{"compound": "hydroxylated rutile SnO2(110), with 4.7 terminal OH and 4.7 bridging OH per nm²", "system": "Ga atom (in C4H10Ga; bonded to 2 C, and to 2 O of the surface) of the adsorbed product of the step O-H* + GaEt3 → O-GaEt2* + C2H6, coverage 0.78 per nm²", "method": "r²SCAN+rVV10", "remark": "the product may have lower forms", "bond length Ga-C [Å]": 1.97, "shortest bond length Ga-O (to the surface) [Å]": 1.95, "longest bond length Ga-O (to the surface) [Å]": 2.02, "height above the adsorbate-free surface's top heavy atom [Å]": 1.0}